DFT results

We ran PBEsol+D3(BJ) on a neutral Li self-interstitial (Li_i) in FLi (periodic cell with 32 atoms) and found that its computed max. energy gap near EF is 7.530 eV and its computed E_LUMO − E_HOMO is 1.035 eV. Experiment gives undoped FLi (Fm-3m) a band gap of 13.7 eV (single crystal, direct).
We ran r²SCANh on the neutral Cr vacancy (V_Cr) (site 3 of 3) in Cr5CsS8 in No. 12 (periodic cell with 28 atoms) (remark: not the ground state; doubtful) and found that its computed max. energy gap near EF is 0.827 eV and its computed E_LUMO − E_HOMO is 0.287 eV.
We ran HSE06 hybrid DFT on La-site Sr (Sr_La) (6-fold site) in La3NbO7 in No. 20 (doped with 16.7% strontium) and found that its computed max. energy gap near EF is 3.996 eV, its computed E_LUMO − E_HOMO is 0.000 eV, its total magnetic moment per cell is 1 μ_B and its largest atomic spin magnetic moment is 0.294 μ_B. In the lab, undoped La3NbO7 (phase not stated) shows a band gap of 3.9 eV (powder).
When Sb-site Pb (Pb_Sb) (site 2 of 3) in Sb3ScSe3Te3 in No. 8 (1 out of 9) is calculated with r²SCAN+D3(BJ) (remark: doubtful: the moment doesn't fit the electron count, so bands are partly filled on this k-mesh), the computed max. energy gap near EF is 0.486 eV and the computed E_LUMO − E_HOMO is 0.000 eV.
When N-site S (S_N) in C4CoHgN4Se4 in No. 1 (1 out of 8) is calculated with HSE06 hybrid DFT, the computed max. energy gap near EF is 1.579 eV, the computed E_LUMO − E_HOMO is 1.579 eV, the total magnetic moment per cell is 5 μ_B and the largest atomic spin magnetic moment is 2.563 μ_B.
When a neutral Sb antisite on the S site (Sb_S) (next to 1 H) in HS2Sb in No. 2 (periodic cell with 32 atoms) is calculated with HSE06+D3(BJ) (remark: doubtful: a missing or small moment may come from starting with too little spin, or none), the computed max. energy gap near EF is 0.891 eV, the computed E_LUMO − E_HOMO is 0.000 eV, the total magnetic moment per cell is 0.000 μ_B and the largest atomic spin magnetic moment is 0.000 μ_B.
When Ge substituting for P in Zn3PBrI2 in Pm (1 in 4) is calculated with MS0, the computed max. energy gap near EF is 1.091 eV and the computed E_LUMO − E_HOMO is 0.035 eV.
When AuCs3O in No. 194 is calculated with DFT (PBEsol), the computed max. energy gap near EF is 1.445 eV and the computed E_LUMO − E_HOMO is 1.445 eV.
We ran r2SCAN meta-GGA on the neutral Li vacancy (V_Li) (site 1 of 4) in Cl5CuLi4 in No. 160 (periodic cell with 40 atoms) (remark: doubtful: the moment doesn't fit the electron count, so bands are partly filled on this k-mesh) and found that its computed max. energy gap near EF is 2.897 eV and its computed E_LUMO − E_HOMO is 0.000 eV.
We ran DFT (PBEsol) on P-site Sb (Sb_P) (site 2 of 2) in In5P3S3 in No. 6 (1 out of 9) and found that its computed max. energy gap near EF is 0.649 eV and its computed E_LUMO − E_HOMO is 0.649 eV.
We ran DD-RSH-CAM on Zr-site Nb (Nb_Zr) in Ag2K2Te4Zr in No. 21 (1 out of 4) (remark: doubtful) and found that its computed max. energy gap near EF is 1.651 eV.
When the neutral Se vacancy (V_Se) (site 5 of 5) in ordered GaTe0.125Se0.625S0.25 in No. 156 (periodic cell with 48 atoms) is calculated with HSE06+D3(BJ), the computed max. energy gap near EF is 0.523 eV and the computed E_LUMO − E_HOMO is 0.523 eV.